Relaxed structures from a DFT study of these cases:
- Sn on In's site with added F near the interface of amorphous HfO2 on amorphous In2O3
- Sn on In's site near the interface of amorphous HfO2 on amorphous In2O3

They can include metastable forms and reference structures, such as a clean host or a free molecule. Learned potentials proposed many of the starting structures, and made any amorphous part.

A periodic cell (FHf40In51O158Sn, charge +1, net moment 1 μB), relaxed in r2SCAN:
251
Lattice="11 0 0 0 11 0 0 0 26.2338" pbc="T T T"
O 10.868 9.506 0.003
Hf 7.713 8.144 0.201
Hf 5.61 5.464 0.316
O 9.519 7.159 0.255
O 5.821 9.467 0.268
O 10.977 4.588 0.423
In 1.813 5.695 0.529
O 3.912 6.426 0.514
In 9.82 0.249 0.626
O 1.051 0.848 0.57
O 7.717 0.892 0.742
O 2.712 3.687 0.991
O 2.764 9.691 1.107
In 5.715 0.352 1.389
In 0.754 2.92 1.413
In 4.273 8.289 1.357
O 3.77 1.284 1.594
O 6.542 7.157 1.625
O 8.66 9.355 1.654
O 9.897 1.999 1.895
In 10.731 8.329 1.871
O 1.52 7.241 2.045
In 7.92 2.87 2.05
O 5.601 4.592 2.099
In 2.111 0.161 2.45
O 6.096 2.018 2.649
In 4.188 3.076 2.695
O 1.022 4.761 2.917
O 0.199 10.177 3.07
O 8.245 4.691 3.158
O 5.61 10.188 3.234
O 1.36 1.963 3.295
In 7.469 9.204 3.307
In 6.463 5.966 3.433
O 4.279 7.505 3.352
In 10.173 5.346 3.635
In 2.379 6.436 3.748
O 10.019 7.454 3.709
In 10.29 1.429 3.921
O 8.255 1.97 4.093
O 3.507 4.539 4.167
O 7.122 7.606 4.495
O 2.67 10.576 4.51
In 6.335 0.966 4.576
O 4.335 2.03 4.65
In 1.584 3.606 4.667
O 10.427 3.431 4.784
In 4.24 9.07 4.8
O 7.88 10.41 4.946
In 0.796 9.577 5.035
O 2.258 8.036 5.224
In 8.296 3.644 5.43
O 6.413 5.05 5.393
O 1.291 5.579 5.594
In 8.931 7.554 5.582
O 10.721 0.462 5.702
In 4.794 3.757 5.807
O 9.275 5.537 5.757
In 3.207 0.887 6.145
O 5.091 10.722 6.133
O 6.706 2.45 6.197
O 1.829 2.564 6.453
O 10.347 8.875 6.469
O 4.638 7.976 6.622
In 8.988 10.56 6.654
In 2.65 6.732 6.945
In 10.819 4.922 7.055
In 6.038 6.4 7.062
O 4.218 5.258 7.241
O 7.619 7.868 7.202
O 4.23 2.397 7.43
In 0.323 1.597 7.538
O 9.663 3.134 7.479
O 1.898 10.905 7.639
In 5.672 9.447 7.847
In 6.045 1.478 7.886
O 7.403 10.823 8.061
O 1.603 4.996 8.191
O 10.111 0.123 8.397
O 1.597 7.702 8.415
In 2.955 3.541 8.575
O 7.251 5.263 8.613
O 10.131 6.242 8.595
In 0.37 9.319 8.569
O 4.729 0.111 8.973
In 8.289 7.191 9.092
O 5.914 7.817 9.148
In 8.63 3.564 9.323
O 1.45 2.143 9.377
O 6.646 2.504 9.603
O 9.53 8.866 9.648
In 2.657 0.285 9.663
In 1.098 6.111 9.865
O 10.318 4.558 10.049
In 8.637 10.867 9.969
O 4.037 4.106 10.223
In 5.964 4.632 10.156
O 1.278 9.947 10.445
O 9.293 1.918 10.623
O 6.71 10.101 10.815
In 5.522 0.892 10.873
O 2.88 6.897 10.894
F 4.067 9.321 10.93
In 0.282 2.861 11.074
Sn 5.806 8.232 11.102
O 7.807 7.444 11.178
O 3.548 1.216 11.331
O 7.666 4.41 11.386
O 0.296 7.124 11.478
O 1.554 4.548 11.557
O 5.544 6.22 11.617
In 9.66 8.331 11.801
In 2.022 8.535 11.803
In 3.56 5.305 11.997
O 9.04 10.348 12.012
O 6.711 1.26 12.483
In 8.22 2.703 12.455
O 0.884 1.579 12.75
In 7.503 6.015 12.782
O 10.154 3.682 12.859
In 0.079 5.523 12.903
In 2.959 2.253 13.061
O 4.461 3.672 13.107
O 5.891 8.692 13.092
In 7.217 10.354 13.237
O 0.218 9.058 13.296
O 9.363 6.861 13.405
In 10.428 10.977 13.402
O 3.139 8.873 13.535
O 9.205 1.588 14.013
O 3.85 6.038 14.1
O 7.188 3.593 14.236
O 1.577 3.899 14.217
O 6.424 6.171 14.547
O 3.615 0.954 14.552
Hf 0.093 2.642 14.603
O 8.777 9.43 14.609
O 0.668 6.392 14.729
Hf 4.576 7.986 14.698
In 2.239 10.339 14.729
Hf 5.331 4.309 14.839
O 6.858 0.377 15.138
Hf 10.405 8.047 15.104
O 0.52 0.536 15.152
Hf 2.35 5.504 15.495
Hf 7.91 2.219 15.626
O 9.662 3.641 15.651
O 1.186 8.803 15.703
O 6.25 8.502 15.773
O 3.549 3.865 15.92
O 3.851 9.716 16.042
Hf 4.883 0.596 16.177
O 9.122 6.519 16.211
O 5.864 2.6 16.258
O 3.361 7.161 16.29
Hf 7.113 6.862 16.488
Hf 8.045 10.067 16.472
O 9.123 0.823 16.579
O 0.866 2.47 16.598
O 5.697 5.346 16.721
O 9.983 9.282 16.858
Hf 9.364 4.744 17.282
Hf 0.085 0.784 17.391
O 1.712 5.07 17.361
Hf 2.285 8.526 17.354
O 8.025 3.227 17.484
O 6.225 10.73 17.472
O 3.621 1.16 17.6
Hf 2.545 3.134 17.648
O 7.779 8.37 17.769
O 1.47 10.394 17.88
Hf 6.227 3.975 18.02
O 0.663 7.491 18.106
O 7.633 5.617 18.258
O 4.379 3.433 18.55
O 10.585 4.468 18.779
Hf 9.931 8.622 18.816
O 8.479 10.375 18.798
O 1.479 1.68 18.941
O 10.063 1.571 19.03
Hf 6.557 9.683 19.119
O 3.168 9.052 19.17
Hf 2.902 0.155 19.363
Hf 1.19 5.839 19.353
O 5.813 7.845 19.356
O 2.108 3.902 19.628
O 3.131 6.279 19.553
O 9.042 7.206 19.89
O 4.945 10.727 19.904
Hf 0.216 2.94 20.125
O 6.11 4.469 20.086
Hf 7.128 6.409 20.211
O 10.491 9.915 20.243
Hf 8.93 0.6 20.415
Hf 4.071 3.67 20.521
Hf 4.009 7.68 20.492
O 7.19 1.802 20.582
O 0.484 7.436 20.62
O 3.65 1.705 20.777
O 7.177 10.245 21.048
O 0.269 4.919 21.177
O 1.919 10.755 21.201
O 9.564 2.492 21.338
O 8.415 5.137 21.279
Hf 5.609 0.781 21.526
O 5.464 6.664 21.494
Hf 0.837 9.103 21.719
Hf 7.437 3.491 21.826
Hf 9.89 6.533 21.827
O 1.074 2.473 21.984
O 3.181 4.727 21.975
O 7.789 7.595 21.986
O 2.771 8.075 22.028
O 5.357 2.852 22.145
O 9.316 0.127 22.367
O 10.004 8.527 22.626
O 4.248 10.929 22.726
Hf 2.461 1.069 22.812
Hf 8.04 9.562 22.875
Hf 1.308 4.449 23.01
O 6.446 4.79 23.187
O 0.654 6.471 23.186
Hf 10.22 1.79 23.28
Hf 6.464 6.813 23.363
O 6.779 0.329 23.516
O 8.2 2.79 23.517
Hf 4.429 4.401 23.608
O 6.153 8.842 23.633
O 0.805 0.603 23.821
O 2.982 2.826 23.807
O 1.151 9.047 23.808
O 9.223 6.279 23.887
O 4.543 6.442 23.946
O 10.751 3.658 24.006
Hf 2.615 7.318 23.988
O 2.485 5.232 24.507
Hf 5.023 10.312 24.529
Hf 10.468 7.875 24.669
O 8.582 9.018 24.788
O 3.133 0.437 24.86
O 3.519 8.914 24.918
O 9.349 1.132 25.019
Hf 7.422 1.778 25.099
In 9.4 4.753 25.325
O 6.889 6.566 25.394
O 4.981 3.876 25.496
Hf 1.77 10.102 25.544
O 5.478 1.127 25.584
O 1.273 7.379 25.593
In 3.534 2.247 25.871
O 7.819 3.628 26.203

A periodic cell (FHf40In51O158Sn), relaxed in r2SCAN:
251
Lattice="11 0 0 0 11 0 0 0 26.2338" pbc="T T T"
O 10.884 9.504 0.008
Hf 7.727 8.145 0.204
Hf 5.586 5.488 0.31
O 9.527 7.156 0.25
O 5.834 9.476 0.254
O 10.987 4.586 0.418
O 3.897 6.454 0.518
In 9.837 0.247 0.62
O 1.07 0.851 0.559
In 1.811 5.705 0.564
O 7.737 0.877 0.735
O 2.728 3.693 0.985
O 2.785 9.7 1.1
In 5.735 0.357 1.385
In 0.773 2.921 1.405
In 4.302 8.305 1.382
O 3.792 1.293 1.594
O 6.519 7.19 1.625
O 8.673 9.347 1.66
O 9.912 1.995 1.881
In 10.743 8.349 1.89
In 7.942 2.883 2.034
O 5.605 4.611 2.088
O 1.528 7.266 2.058
In 2.131 0.172 2.444
O 6.121 2.028 2.632
In 4.209 3.088 2.696
O 1.05 4.776 2.894
O 8.295 4.753 2.981
O 0.216 10.203 3.08
O 5.63 10.19 3.22
O 1.382 1.977 3.28
In 7.484 9.201 3.32
In 6.547 5.947 3.413
O 4.273 7.532 3.363
In 10.183 5.341 3.593
O 10.046 7.456 3.707
In 2.387 6.465 3.767
In 10.303 1.44 3.906
O 8.271 2.033 4.091
O 3.529 4.545 4.167
O 7.171 7.589 4.494
O 2.701 10.61 4.496
In 6.362 0.988 4.571
O 4.38 2.045 4.649
In 1.605 3.622 4.66
O 10.456 3.437 4.755
In 4.254 9.09 4.807
O 7.915 10.455 4.915
In 0.841 9.632 5.058
O 2.281 8.072 5.246
O 6.474 5.022 5.371
In 8.361 3.606 5.533
O 1.33 5.606 5.568
In 8.997 7.552 5.596
O 10.724 0.503 5.698
O 9.287 5.524 5.68
In 4.823 3.771 5.811
In 3.249 0.903 6.15
O 5.12 10.725 6.116
O 6.742 2.429 6.218
O 1.86 2.563 6.434
O 10.373 8.925 6.446
O 4.681 7.985 6.612
In 8.998 10.584 6.649
In 10.838 5.002 7.029
In 6.104 6.418 7.021
In 2.709 6.746 6.959
O 4.296 5.286 7.23
O 7.643 7.92 7.164
O 4.258 2.416 7.437
In 0.36 1.601 7.533
O 9.701 3.184 7.476
O 1.921 10.885 7.591
In 5.712 9.452 7.838
In 6.076 1.5 7.921
O 1.662 5.014 8.141
O 7.427 10.831 8.064
O 10.136 0.131 8.389
O 10.178 6.468 8.363
O 1.706 7.763 8.426
In 0.365 9.291 8.537
In 2.961 3.532 8.61
O 7.357 5.263 8.588
O 4.754 0.099 8.965
In 8.364 7.219 9.042
O 5.993 7.811 9.124
O 1.508 2.078 9.36
In 8.804 3.649 9.4
In 2.686 0.218 9.64
O 6.699 2.499 9.632
In 0.91 6.154 9.722
O 9.561 8.895 9.687
In 8.659 10.878 9.985
O 10.589 4.422 10.133
In 6.051 4.625 10.103
O 4.142 4.041 10.2
O 1.302 9.884 10.429
O 9.306 1.889 10.637
O 6.706 10.115 10.818
In 5.532 0.938 10.877
O 2.739 6.705 10.857
F 4.063 9.145 10.851
In 0.335 2.738 11.112
Sn 5.88 8.22 11.08
O 7.853 7.418 11.166
O 3.548 1.137 11.338
O 7.755 4.415 11.365
O 0.275 7.008 11.506
O 5.576 6.205 11.578
In 2.046 8.434 11.75
In 9.686 8.303 11.826
O 1.837 4.078 11.877
In 3.634 5.244 11.959
O 9.032 10.321 12.032
O 6.722 1.268 12.491
In 8.246 2.691 12.466
O 0.853 1.481 12.823
In 7.544 5.997 12.787
O 10.172 3.63 12.927
In 0.159 5.418 12.925
In 2.91 2.336 12.969
O 4.54 3.637 13.117
O 5.905 8.677 13.076
In 7.208 10.355 13.228
O 0.221 9.024 13.289
O 9.386 6.83 13.435
O 3.136 8.837 13.491
In 10.387 10.926 13.468
O 9.171 1.553 14.043
O 3.862 6.016 14.097
O 7.216 3.596 14.246
O 1.479 3.926 14.408
O 3.569 1.005 14.521
O 6.438 6.161 14.535
O 8.786 9.419 14.617
In 2.238 10.348 14.65
Hf 0.071 2.591 14.653
O 0.715 6.423 14.706
Hf 4.581 7.969 14.674
Hf 5.342 4.295 14.832
O 6.836 0.356 15.133
Hf 10.425 8.016 15.098
O 0.497 0.489 15.213
Hf 2.365 5.501 15.513
Hf 7.896 2.206 15.642
O 9.636 3.594 15.699
O 1.196 8.823 15.691
O 6.252 8.484 15.762
O 3.564 3.861 15.939
O 3.853 9.726 15.977
Hf 4.856 0.595 16.134
O 9.139 6.494 16.229
O 5.858 2.595 16.25
O 3.385 7.174 16.292
Hf 7.122 6.849 16.476
Hf 8.034 10.049 16.468
O 9.1 0.803 16.597
O 0.845 2.432 16.654
O 5.7 5.351 16.723
O 9.99 9.281 16.87
Hf 9.35 4.72 17.306
Hf 2.29 8.533 17.332
Hf 0.071 0.735 17.405
O 1.727 5.063 17.38
O 8.001 3.206 17.52
O 6.202 10.715 17.459
O 3.611 1.139 17.587
Hf 2.543 3.111 17.642
O 7.777 8.357 17.763
O 1.472 10.371 17.915
Hf 6.212 3.972 18.02
O 0.682 7.484 18.1
O 7.627 5.609 18.265
O 4.378 3.396 18.56
O 10.589 4.46 18.79
Hf 9.941 8.608 18.814
O 8.473 10.361 18.803
O 10.06 1.561 19.035
O 1.486 1.653 18.974
Hf 6.551 9.681 19.109
O 3.195 9.033 19.158
Hf 1.205 5.827 19.349
Hf 2.908 0.142 19.365
O 5.821 7.84 19.368
O 2.111 3.886 19.63
O 3.149 6.247 19.577
O 9.05 7.192 19.888
O 4.95 10.731 19.906
Hf 0.223 2.925 20.124
O 6.102 4.468 20.088
Hf 7.131 6.403 20.21
O 10.495 9.904 20.242
Hf 8.93 0.59 20.415
Hf 4.069 3.661 20.523
Hf 4.016 7.668 20.496
O 7.195 1.795 20.584
O 0.492 7.428 20.616
O 3.65 1.696 20.796
O 7.177 10.237 21.05
O 0.279 4.912 21.182
O 1.931 10.734 21.207
O 9.572 2.483 21.337
O 8.42 5.129 21.279
Hf 5.616 0.773 21.529
O 5.471 6.659 21.507
Hf 0.844 9.092 21.722
Hf 7.442 3.482 21.824
Hf 9.898 6.523 21.823
O 1.08 2.463 21.99
O 3.186 4.72 21.98
O 7.798 7.589 21.983
O 2.776 8.059 22.034
O 5.365 2.846 22.149
O 9.325 0.117 22.364
O 10.01 8.518 22.626
O 4.258 10.915 22.726
Hf 2.475 1.061 22.81
Hf 8.046 9.554 22.872
Hf 1.313 4.444 23.013
O 6.459 4.78 23.191
O 0.653 6.464 23.193
Hf 10.233 1.782 23.273
Hf 6.485 6.801 23.369
O 6.787 0.315 23.513
O 8.208 2.768 23.503
Hf 4.438 4.396 23.608
O 6.164 8.829 23.637
O 0.819 0.591 23.819
O 2.993 2.819 23.809
O 1.156 9.036 23.812
O 9.218 6.274 23.883
O 10.754 3.65 24.006
O 4.563 6.433 23.968
Hf 2.626 7.308 23.998
O 2.495 5.227 24.503
Hf 5.037 10.305 24.532
Hf 10.476 7.868 24.67
O 8.592 9.017 24.788
O 3.15 0.434 24.859
O 3.526 8.912 24.91
O 9.366 1.118 25.01
Hf 7.44 1.768 25.095
In 9.408 4.753 25.326
O 6.902 6.559 25.405
O 4.986 3.883 25.5
Hf 1.784 10.101 25.54
O 5.492 1.131 25.579
O 1.278 7.368 25.595
In 3.548 2.246 25.871
O 7.844 3.599 26.175

A periodic cell (FHf40In51O158Sn), relaxed in r2SCAN:
251
Lattice="11 0 0 0 11 0 0 0 26.2338" pbc="T T T"
O 10.882 9.503 0.011
Hf 7.713 8.158 0.212
O 5.842 9.487 0.242
Hf 5.535 5.515 0.314
O 9.521 7.168 0.269
O 10.984 4.59 0.394
O 3.859 6.494 0.545
In 9.842 0.25 0.628
O 1.07 0.849 0.562
In 1.784 5.724 0.608
O 7.736 0.878 0.739
O 2.716 3.701 0.991
O 2.794 9.691 1.118
In 5.733 0.364 1.383
In 0.758 2.929 1.405
In 4.336 8.326 1.443
O 3.781 1.29 1.588
O 6.478 7.231 1.657
O 8.655 9.351 1.673
O 9.902 2.006 1.879
In 10.698 8.352 1.908
In 7.928 2.882 2.035
O 5.57 4.637 2.09
O 1.48 7.278 2.103
In 2.122 0.17 2.451
O 6.098 2.04 2.633
In 4.185 3.09 2.689
O 0.996 4.779 2.886
O 8.247 4.737 3.036
O 0.182 10.218 3.063
O 5.617 10.168 3.196
O 1.364 1.977 3.278
In 7.477 9.177 3.342
In 6.492 5.954 3.447
O 4.238 7.519 3.415
In 10.143 5.373 3.623
In 2.348 6.463 3.8
O 9.992 7.493 3.757
In 10.287 1.443 3.905
O 8.246 1.996 4.079
O 3.485 4.531 4.16
O 7.135 7.585 4.532
O 2.656 10.58 4.504
In 6.324 0.957 4.567
O 4.338 2.014 4.638
In 1.563 3.623 4.653
O 10.416 3.443 4.758
In 4.212 9.063 4.863
O 7.872 10.432 4.949
In 0.771 9.606 5.033
O 2.22 8.066 5.298
O 6.401 5.014 5.402
In 8.287 3.596 5.488
O 1.256 5.605 5.559
O 10.707 0.491 5.691
O 9.207 5.514 5.673
In 8.927 7.544 5.69
In 4.773 3.735 5.801
In 3.209 0.885 6.148
O 5.078 10.682 6.121
O 6.693 2.392 6.207
O 1.83 2.561 6.422
O 10.338 8.922 6.473
O 4.608 7.94 6.665
In 8.978 10.599 6.664
In 10.747 4.955 7.005
In 2.611 6.752 7.006
In 5.998 6.351 7.121
O 4.16 5.232 7.208
O 7.525 7.912 7.238
O 4.217 2.393 7.45
O 9.63 3.129 7.428
In 0.328 1.609 7.53
O 1.891 10.908 7.63
In 6.032 1.466 7.926
In 5.708 9.39 7.868
O 1.557 5.034 8.134
O 7.4 10.804 8.091
O 10.078 6.491 8.28
O 10.112 0.135 8.393
In 2.955 3.615 8.562
O 7.261 5.238 8.595
O 1.698 7.731 8.592
In 0.377 9.315 8.568
O 4.731 0.071 8.94
In 8.274 7.187 9.101
O 5.835 7.748 9.198
O 1.471 2.187 9.341
In 8.692 3.499 9.344
In 2.66 0.353 9.642
O 6.71 2.471 9.601
In 0.691 6.092 9.7
O 9.573 8.873 9.673
O 10.412 4.41 10.015
In 8.623 10.817 9.995
O 4.055 4.31 10.132
In 6.046 4.512 10.176
O 1.268 10.038 10.455
O 9.338 1.814 10.65
O 6.699 9.906 10.849
In 5.46 0.64 10.926
In 0.341 2.893 11.08
F 4.072 9.78 11.106
O 3.579 1.443 11.217
O 7.908 7.374 11.178
Sn 5.551 8.069 11.159
O 7.81 4.295 11.34
O 3.575 7.324 11.257
O 0.523 7.181 11.443
O 1.666 4.697 11.532
O 5.746 6.022 11.687
In 9.74 8.288 11.783
In 2.096 8.659 11.782
In 3.657 5.368 11.973
O 9.047 10.288 12.046
O 6.727 1.115 12.447
In 8.242 2.575 12.422
O 0.955 1.593 12.725
In 7.671 5.927 12.72
O 10.23 3.686 12.883
In 0.23 5.516 12.919
In 3.022 2.285 13.055
O 4.498 3.712 13.102
O 5.829 8.584 13.128
In 7.223 10.202 13.22
In 10.524 0.02 13.271
O 0.213 9.067 13.305
O 9.523 6.809 13.371
O 3.092 8.988 13.59
O 9.265 1.558 14
O 7.184 3.426 14.168
O 1.636 3.897 14.21
O 3.99 6.062 14.176
O 3.661 0.981 14.554
Hf 0.115 2.659 14.592
O 6.747 5.977 14.573
O 0.776 6.409 14.743
Hf 4.493 8.059 14.742
O 8.705 9.256 14.661
Hf 5.417 4.301 14.814
In 2.235 10.41 14.811
O 6.89 0.338 15.127
O 0.509 0.553 15.127
Hf 10.448 8.032 15.1
Hf 2.432 5.491 15.521
Hf 7.942 2.19 15.616
O 9.677 3.63 15.649
O 1.199 8.82 15.733
O 6.179 8.413 15.798
O 3.6 3.841 15.929
O 3.851 9.748 16.086
Hf 4.919 0.615 16.178
O 5.903 2.591 16.269
O 9.232 6.525 16.253
O 3.34 7.176 16.336
Hf 7.161 6.828 16.433
Hf 8.073 10.055 16.465
O 9.142 0.811 16.581
O 0.89 2.462 16.602
O 5.708 5.357 16.706
O 10.031 9.341 16.871
Hf 9.4 4.738 17.285
Hf 0.095 0.773 17.385
O 1.751 5.061 17.372
Hf 2.27 8.525 17.395
O 8.043 3.228 17.474
O 6.243 10.707 17.459
O 3.654 1.167 17.609
Hf 2.575 3.123 17.648
O 7.818 8.364 17.75
O 1.51 10.413 17.88
Hf 6.248 3.984 18.005
O 0.664 7.489 18.147
O 7.657 5.616 18.242
O 4.406 3.437 18.558
O 10.615 4.455 18.788
Hf 9.912 8.619 18.795
O 8.483 10.371 18.807
O 1.503 1.676 18.95
O 10.087 1.554 19.03
Hf 6.57 9.674 19.112
O 3.174 9.043 19.21
Hf 2.925 0.154 19.37
Hf 1.212 5.828 19.377
O 5.837 7.839 19.383
O 2.135 3.894 19.639
O 3.154 6.27 19.577
O 9.072 7.183 19.893
O 4.969 10.731 19.895
Hf 0.244 2.926 20.129
O 6.141 4.467 20.082
Hf 7.152 6.399 20.21
O 10.504 9.883 20.239
Hf 8.947 0.589 20.416
Hf 4.095 3.666 20.526
Hf 4.033 7.665 20.524
O 7.212 1.79 20.584
O 0.528 7.403 20.673
O 3.668 1.7 20.784
O 7.189 10.233 21.049
O 0.292 4.904 21.188
O 1.934 10.744 21.207
O 9.588 2.478 21.333
O 8.434 5.129 21.291
Hf 5.63 0.77 21.528
O 5.492 6.642 21.522
Hf 0.854 9.091 21.731
Hf 7.456 3.479 21.825
Hf 9.907 6.526 21.839
O 1.096 2.461 21.991
O 3.204 4.72 21.983
O 7.811 7.59 21.981
O 5.381 2.845 22.143
O 2.796 8.05 22.062
O 9.335 0.111 22.362
O 10.02 8.518 22.64
O 4.265 10.916 22.722
Hf 2.481 1.057 22.817
Hf 8.051 9.551 22.875
Hf 1.325 4.44 23.025
O 6.474 4.768 23.206
O 0.631 6.441 23.235
Hf 10.241 1.773 23.276
Hf 6.524 6.786 23.386
O 6.793 0.309 23.507
O 8.22 2.759 23.502
Hf 4.449 4.397 23.616
O 6.171 8.818 23.635
O 0.824 0.584 23.817
O 3 2.818 23.813
O 1.163 9.025 23.823
O 9.179 6.282 23.892
O 10.757 3.643 24.001
O 4.593 6.426 24.005
Hf 2.639 7.304 24.025
O 2.512 5.227 24.501
Hf 5.042 10.299 24.532
Hf 10.477 7.868 24.689
O 8.587 9.014 24.795
O 3.15 0.427 24.862
O 3.536 8.913 24.915
O 9.371 1.104 25.009
Hf 7.446 1.761 25.096
In 9.4 4.74 25.311
O 6.898 6.557 25.44
O 4.976 3.891 25.516
O 5.494 1.135 25.571
O 1.284 7.375 25.616
Hf 1.793 10.088 25.558
In 3.541 2.246 25.875
O 7.857 3.579 26.173

A periodic cell (FHf40In51O158Sn, charge +2), relaxed in r2SCAN:
251
Lattice="11 0 0 0 11 0 0 0 26.2338" pbc="T T T"
O 10.889 9.51 0.015
Hf 7.715 8.164 0.22
Hf 5.514 5.536 0.275
O 9.521 7.188 0.293
O 5.836 9.503 0.259
O 10.946 4.587 0.426
O 3.829 6.5 0.527
In 9.826 0.243 0.64
O 1.063 0.856 0.561
In 1.763 5.709 0.631
O 7.725 0.887 0.748
O 2.7 3.704 0.986
O 2.784 9.709 1.125
In 5.715 0.377 1.383
In 0.749 2.911 1.382
In 4.308 8.327 1.415
O 3.772 1.306 1.587
O 6.448 7.243 1.627
O 8.656 9.372 1.676
O 9.9 2.004 1.889
In 10.714 8.362 1.896
In 7.919 2.871 2.01
O 5.547 4.652 2.053
O 1.502 7.296 2.098
In 2.12 0.183 2.454
O 6.085 2.058 2.637
In 4.181 3.109 2.677
O 0.996 4.793 2.886
O 8.191 4.696 3.127
O 0.184 10.226 3.071
O 5.591 10.2 3.228
O 1.355 1.985 3.284
In 7.458 9.223 3.326
In 6.391 6.005 3.414
O 4.266 7.505 3.409
In 10.126 5.37 3.574
O 10.021 7.481 3.731
In 2.352 6.472 3.79
In 10.287 1.456 3.917
O 8.244 1.972 4.064
O 3.488 4.545 4.163
O 7.133 7.603 4.481
O 2.665 10.585 4.506
In 6.315 0.979 4.557
O 4.321 2.029 4.641
In 1.567 3.628 4.638
O 10.411 3.466 4.79
In 4.219 9.076 4.843
In 0.777 9.607 5.025
O 7.843 10.435 4.967
In 8.206 3.677 5.326
O 2.234 8.074 5.284
O 6.338 5.059 5.368
O 1.283 5.608 5.563
In 8.934 7.564 5.609
O 10.718 0.503 5.704
O 9.185 5.532 5.658
In 4.749 3.744 5.812
In 3.188 0.904 6.128
O 6.68 2.456 6.184
O 5.084 10.728 6.162
O 1.833 2.598 6.44
O 10.334 8.925 6.462
In 8.987 10.611 6.648
O 4.608 7.957 6.661
In 10.745 4.913 6.927
In 2.589 6.747 6.986
In 6.01 6.375 7.056
O 7.547 7.916 7.16
O 4.169 5.237 7.27
In 0.326 1.628 7.542
O 4.21 2.373 7.471
O 9.7 3.122 7.521
O 1.887 10.935 7.622
In 5.728 9.406 7.827
In 6.029 1.44 7.862
O 1.525 5.018 8.147
O 7.416 10.819 8.095
O 10.048 6.393 8.269
O 10.123 0.122 8.403
In 2.941 3.626 8.539
O 1.604 7.713 8.526
In 0.368 9.332 8.538
O 7.259 5.22 8.59
O 4.734 0.024 9.021
In 8.295 7.184 9.007
O 5.981 7.767 9.143
O 1.49 2.193 9.392
In 8.711 3.559 9.359
In 2.671 0.376 9.604
O 6.65 2.448 9.595
In 0.635 6.084 9.68
O 9.553 8.842 9.69
In 8.669 10.852 9.992
In 6 4.545 10.12
O 4.045 4.088 10.226
O 10.358 4.47 10.221
F 3.45 6.936 10.205
O 1.29 10.05 10.41
O 9.312 1.86 10.651
O 6.669 10.023 10.84
In 5.581 0.892 10.855
O 3.737 8.176 10.925
In 0.338 2.855 11.122
Sn 5.93 8.109 11.102
O 7.862 7.317 11.165
O 3.599 1.096 11.378
O 7.683 4.311 11.39
O 0.526 7.194 11.442
O 1.667 4.745 11.528
O 5.563 6.107 11.601
In 9.682 8.269 11.791
In 1.849 8.784 11.922
In 3.644 5.204 12.034
O 9.024 10.281 12.043
O 6.748 1.21 12.488
In 8.29 2.629 12.467
O 0.946 1.554 12.778
In 7.567 5.885 12.79
O 10.229 3.666 12.929
In 0.185 5.508 12.899
O 5.865 8.646 13.049
In 3.027 2.18 13.085
O 4.522 3.626 13.166
O 9.439 6.784 13.338
O 0.192 9.013 13.312
In 7.194 10.298 13.254
O 3.159 9.107 13.477
In 10.347 10.891 13.527
O 3.665 6.213 13.924
O 9.263 1.568 14.05
O 1.664 3.875 14.184
O 7.283 3.48 14.268
O 6.411 6.024 14.501
O 3.688 0.969 14.625
Hf 0.16 2.631 14.603
Hf 4.518 8.035 14.65
O 8.838 9.385 14.627
O 0.663 6.317 14.793
In 2.26 10.411 14.842
Hf 5.45 4.16 14.897
O 6.926 0.317 15.154
O 0.522 0.519 15.186
Hf 10.434 7.968 15.166
Hf 2.406 5.472 15.477
O 6.244 8.433 15.635
Hf 8 2.144 15.686
O 9.726 3.567 15.714
O 1.229 8.774 15.698
O 3.618 3.854 15.916
O 3.88 9.685 16.064
Hf 4.954 0.572 16.226
O 9.089 6.457 16.164
O 5.935 2.534 16.292
O 3.433 7.123 16.265
Hf 7.091 6.819 16.455
Hf 8.091 9.988 16.508
O 9.196 0.731 16.619
O 0.974 2.452 16.587
O 5.754 5.26 16.729
O 9.965 9.072 16.907
Hf 9.383 4.727 17.299
Hf 0.158 0.812 17.433
O 1.798 5.05 17.364
Hf 2.36 8.493 17.356
O 8.08 3.18 17.532
O 6.298 10.717 17.497
O 3.663 1.117 17.622
Hf 2.615 3.124 17.663
O 7.612 8.328 17.717
O 1.47 10.347 17.895
Hf 6.302 3.942 18.085
O 0.763 7.441 18.093
O 7.663 5.596 18.281
O 4.445 3.391 18.567
O 10.64 4.461 18.763
O 8.564 10.259 18.823
Hf 10.114 8.598 18.93
O 10.094 1.568 19.036
O 1.521 1.66 18.954
Hf 6.605 9.638 19.14
O 3.203 9.02 19.181
Hf 2.948 0.123 19.396
Hf 1.257 5.812 19.35
O 5.826 7.832 19.442
O 2.16 3.88 19.629
O 3.189 6.256 19.581
O 9.056 7.241 19.885
O 4.984 10.7 19.913
Hf 0.252 2.934 20.138
O 6.146 4.466 20.118
Hf 7.153 6.407 20.244
O 10.576 9.961 20.313
Hf 8.968 0.573 20.422
Hf 4.114 3.647 20.538
O 7.228 1.792 20.572
O 0.484 7.484 20.576
Hf 4.039 7.656 20.552
O 3.684 1.682 20.787
O 7.222 10.236 21.051
O 0.317 4.93 21.159
O 1.986 10.72 21.226
O 9.603 2.48 21.339
O 8.464 5.131 21.282
Hf 5.653 0.761 21.536
O 5.485 6.633 21.557
Hf 7.482 3.477 21.83
Hf 9.918 6.538 21.842
Hf 0.891 9.097 21.785
O 1.115 2.466 21.98
O 3.224 4.718 21.974
O 7.821 7.581 21.994
O 5.4 2.835 22.148
O 2.786 8.036 22.081
O 9.326 0.128 22.377
O 10.028 8.527 22.648
O 4.282 10.918 22.73
Hf 2.506 1.065 22.819
Hf 8.061 9.558 22.891
Hf 1.342 4.451 23.008
O 6.496 4.769 23.202
O 0.661 6.467 23.177
Hf 10.255 1.774 23.285
Hf 6.532 6.789 23.406
O 6.804 0.312 23.508
O 8.242 2.773 23.515
Hf 4.467 4.394 23.609
O 6.177 8.821 23.644
O 0.838 0.574 23.801
O 3.018 2.822 23.804
O 9.215 6.281 23.895
O 1.171 9.02 23.86
O 10.784 3.648 23.996
O 4.615 6.413 24.059
Hf 2.643 7.296 24.061
O 2.516 5.222 24.486
Hf 5.045 10.301 24.541
Hf 10.474 7.873 24.703
O 8.591 9.02 24.806
O 3.157 0.441 24.862
O 3.535 8.918 24.941
O 9.38 1.107 25.019
Hf 7.451 1.759 25.094
In 9.4 4.718 25.292
O 6.932 6.549 25.441
O 4.982 3.885 25.508
O 5.497 1.139 25.569
O 1.256 7.323 25.614
Hf 1.792 10.121 25.562
In 3.55 2.26 25.868
O 7.859 3.576 26.172
